At the DFT (PBEsol) level, Hf4Zr2TiCrN4 (Imm2) (remark: doubtful: the cell and its end members may not have kept one structure) shows a mixing enthalpy with respect to Amm2 Hf2ZrTiN2 and Amm2 Hf2ZrCrN2 of 9.108 meV/atom.